Simulation summary

Sc5HfPd6 (Immm) by r²SCAN => volume 18 Å³ per atom
Ca3PdIn3Si2 (P-62m) by r²SCAN => volume 23 Å³ per atom
Li2SrCaCl6 (R3) by r2SCAN+rVV10 => volume 24 Å³ per atom
RbCeCoO4 (P2_1/m) by r2SCAN+U => volume 17 Å³ per atom